Simulation summary

Compound  Symmetry  Theory  Remark  E_mix (ref. ZnAc2O4 and CdAc2O4, both I4/mmm) [meV/atom]
ZnCdAc4O8  Cmmm, no. 65  MACE-MPA-0 (machine-learned potential)  doubtful: the cell and its end members may not have kept one structure  -1.970